Relaxed structures from a DFT study of the aqueous oxidation of the Si-Si bond of Si(SiH3)2F-SiH3 (a cluster model of silicon) by peracetic acid with HF; 3 further explicit waters, its parts already together, multistep oxidation

They can include metastable forms and fragments. Learned potentials proposed many of the starting structures.

The reactants' complex (2 C, 2 F, 20 H, 6 O and 4 Si atoms, singlet), relaxed in B3LYP-D4 in a continuum of water:
34
pbc="F F F"
F 3.703 1.967 0.368
Si 2.357 1 0.179
Si 1.027 1.462 2.067
Si 3.212 -1.189 0.026
Si 1.421 1.781 -1.836
O 0.046 -0.656 -0.021
O -0.073 -1.746 0.895
C -1.223 -1.712 1.604
C -1.231 -2.794 2.638
O -2.099 -0.891 1.424
F -2.589 -0.359 -2.821
O -0.408 -1.828 -2.268
O -2.92 0.669 -0.703
O -2.012 3.211 -0.57
H 1.765 2.4 2.956
H -0.248 2.111 1.668
H 0.716 0.234 2.841
H 2.914 -1.983 1.245
H 4.69 -1.112 -0.129
H 2.654 -1.894 -1.156
H 2.333 1.473 -2.971
H 0.099 1.167 -2.105
H 1.257 3.258 -1.758
H -1.186 -1.329 -2.609
H -0.474 -3.561 2.436
H -1.016 -2.324 3.612
H -2.235 -3.237 2.682
H -2.538 1.586 -0.66
H 0.307 -1.662 -2.903
H -0.106 -1.12 -0.919
H -2.491 0.145 0.012
H -2.724 0.108 -1.882
H -1.283 3.29 0.066
H -1.643 3.537 -1.406

The products' complex (2 C, 2 F, 20 H, 6 O and 4 Si atoms, singlet), relaxed in B3LYP-D4 in a continuum of water:
34
pbc="F F F"
F 3.314 1.858 0.924
Si 1.843 1.12 0.845
Si 2.169 -0.983 1.853
Si 0.413 2.666 1.912
Si 0.512 1.659 -1.907
O 1.553 1.018 -0.778
O -0.671 -0.455 0.584
C -1.749 -0.416 1.181
C -1.868 -0.382 2.676
O -2.908 -0.415 0.558
F -1.437 -2.197 -3.173
O 0.066 -2.272 -1.342
O -3.033 -0.344 -2.033
O 2.567 -1.424 -1.943
H 1.866 -2.104 0.935
H 3.591 -1.093 2.282
H 1.318 -1.082 3.064
H 0.66 2.593 3.376
H -1.022 2.407 1.651
H 0.751 4.034 1.437
H -0.564 2.401 -1.211
H 1.279 2.58 -2.777
H -0.047 0.555 -2.711
H -0.227 -1.594 -0.686
H -2.284 -1.346 3.011
H -0.888 -0.233 3.142
H -2.569 0.407 2.983
H -2.798 0.525 -2.392
H 0.987 -2.006 -1.609
H -0.74 -2.236 -2.369
H -2.832 -0.407 -0.457
H -2.469 -0.989 -2.52
H 2.768 -1.333 -2.887
H 2.448 -0.51 -1.619

An intermediate (2 C, 2 F, 20 H, 6 O and 4 Si atoms, singlet), relaxed in B3LYP-D4 in a continuum of water:
34
pbc="F F F"
F 2.685 2.442 0.365
Si 1.312 1.331 0.32
Si 2.654 -0.399 1.181
Si 0.061 2.687 1.779
Si 1.095 1.619 -2.009
O -0.265 0.08 0.144
O -0.612 -0.4 1.459
C -1.931 -0.513 1.659
C -2.226 -0.925 3.069
O -2.772 -0.29 0.805
F -1.953 -1.633 -2.96
O -0.084 -2.029 -1.216
O -2.897 0.231 -1.827
O 2.277 -2.203 -2.225
H 3.918 -0.489 0.396
H 3.049 -0.102 2.588
H 2.024 -1.746 1.167
H -1.401 2.414 1.765
H 0.25 4.121 1.422
H 0.529 2.533 3.186
H 2.262 0.996 -2.701
H -0.135 1.041 -2.614
H 1.12 3.073 -2.329
H -0.151 -1.153 -0.645
H -2.999 -1.706 3.057
H -1.327 -1.278 3.589
H -2.629 -0.046 3.596
H -2.403 1.032 -2.069
H 0.854 -2.08 -1.624
H -0.757 -1.951 -1.952
H -2.737 0.096 -0.854
H -2.384 -0.791 -2.476
H 2.675 -1.343 -2.439
H 2.899 -2.619 -1.606
